DFT results

1. ReSSe in P-3m1: rev-vdW-DF2 (remark: without LO-TO splitting) maximum zone-center phonon frequency (no LO-TO splitting) 378 cm-1